DFT results

Crystal & Symmetry & Method & Remark & Result \\
\hline
potassium manganese trichloride & Pnma, No. 62 & r²SCAN+U & - & elastic constant C$_{44}$ 16.6 GPa; elastic constant C$_{55}$ 15.6 GPa; elastic constant C$_{66}$ 18.9 GPa \\
La$_{2}$Pd$_{3}$PtAl$_{4}$ & P$\bar{4}$m2, No. 115 & DFT (r2SCAN) & elastically unstable & elastic constant C$_{11}$ 149 GPa; elastic constant C$_{12}$ 72.1 GPa; elastic constant C$_{13}$ 96.0 GPa; elastic constant C$_{33}$ 138 GPa; elastic constant C$_{44}$ 34.4 GPa; elastic constant C$_{66}$ -3.2 GPa \\
ScTaS4 & C2/m & r²SCAN+rVV10 & - & elastic constant C$_{46}$ -18.5 GPa \\
KNbOCl$_{4}$ & C2, No. 5 & r²SCAN+rVV10 & - & elastic constant C$_{44}$ 20.2 GPa; elastic constant C$_{55}$ 10.1 GPa; elastic constant C$_{66}$ 13.4 GPa; elastic constant C$_{15}$ -2.4 GPa; elastic constant C$_{25}$ -0.7 GPa; elastic constant C$_{35}$ -2.7 GPa \\
SrMgPt2Ga2 & P-3m1 & DFT (r2SCAN) & - & elastic constant C$_{11}$ 171 GPa; elastic constant C$_{12}$ 81.7 GPa; elastic constant C$_{13}$ 45.0 GPa; elastic constant C$_{33}$ 104 GPa; elastic constant C$_{44}$ 25.7 GPa; elastic constant C$_{14}$ 5.9 GPa \\
MgPt$_{2}$Zn & P4/mmm, No. 123 & DFT (r2SCAN) & - & elastic constant C$_{11}$ 244 GPa; elastic constant C$_{12}$ 129 GPa; elastic constant C$_{13}$ 138 GPa; elastic constant C$_{33}$ 200 GPa; elastic constant C$_{44}$ 84.2 GPa; elastic constant C$_{66}$ 107 GPa \\
SrCu$_{2}$Si & P6$_{3}$/mmc, No. 194 & DFT (r2SCAN) & - & elastic constant C$_{11}$ 180 GPa; elastic constant C$_{12}$ 56.6 GPa; elastic constant C$_{13}$ 19.4 GPa; elastic constant C$_{33}$ 113 GPa; elastic constant C$_{44}$ 16.0 GPa \\
Ag$_{2}$Au$_{5}$Al$_{2}$ & C2/m, No. 12 & DFT (r2SCAN) & - & elastic constant C$_{11}$ 142 GPa; elastic constant C$_{12}$ 101 GPa; elastic constant C$_{13}$ 97.5 GPa; elastic constant C$_{22}$ 178 GPa; elastic constant C$_{23}$ 98.5 GPa; elastic constant C$_{33}$ 162 GPa \\
Sc$_{4}$AgAu$_{2}$Zn & R$\bar{3}$m, No. 166 & DFT (r2SCAN) & - & elastic constant C$_{11}$ 168 GPa; elastic constant C$_{12}$ 74.3 GPa; elastic constant C$_{13}$ 63.4 GPa; elastic constant C$_{33}$ 176 GPa; elastic constant C$_{44}$ 37.5 GPa; elastic constant C$_{14}$ -15.5 GPa \\
Sc$_{4}$SnS$_{2}$ & Cmcm, No. 63 & DFT (r2SCAN) & - & elastic constant C$_{11}$ 131 GPa; elastic constant C$_{12}$ 76.6 GPa; elastic constant C$_{13}$ 54.6 GPa; elastic constant C$_{22}$ 120 GPa; elastic constant C$_{23}$ 70.0 GPa; elastic constant C$_{33}$ 150 GPa \\
Cs$_{4}$RuO$_{4}$ & C2/m, No. 12 & r²SCAN+rVV10 & - & elastic constant C$_{46}$ -2.6 GPa \\
ErCoSn & Pnma, No. 62 & DFT (r2SCAN) & - & elastic constant C$_{11}$ 131 GPa; elastic constant C$_{12}$ 44.7 GPa; elastic constant C$_{13}$ 49.8 GPa; elastic constant C$_{22}$ 174 GPa; elastic constant C$_{23}$ 56.8 GPa; elastic constant C$_{33}$ 121 GPa \\
germanium & P4$_{3}$2$_{1}$2, No. 96 & DFT (r2SCAN) & - & elastic constant C$_{11}$ 170 GPa; elastic constant C$_{12}$ 18.0 GPa; elastic constant C$_{13}$ 27.8 GPa; elastic constant C$_{33}$ 95.9 GPa; elastic constant C$_{44}$ 56.7 GPa; elastic constant C$_{66}$ 46.2 GPa \\
Nb5Au4Si4 & I4/m & DFT (r2SCAN) & - & elastic constant C$_{16}$ 9.8 GPa \\
BaGeB2Se6 & P1 & DFT (r2SCAN) & - & elastic constant C$_{24}$ 4.2 GPa; elastic constant C$_{25}$ 1.8 GPa; elastic constant C$_{26}$ 3.3 GPa; elastic constant C$_{34}$ 4.1 GPa; elastic constant C$_{35}$ -6.0 GPa; elastic constant C$_{36}$ 0.9 GPa \\
Y$_{2}$NiIr & P2$_{1}$/m, No. 11 & DFT (r2SCAN) & - & elastic constant C$_{11}$ 142 GPa; elastic constant C$_{12}$ 87.1 GPa; elastic constant C$_{13}$ 65.9 GPa; elastic constant C$_{22}$ 131 GPa; elastic constant C$_{23}$ 77.9 GPa; elastic constant C$_{33}$ 126 GPa \\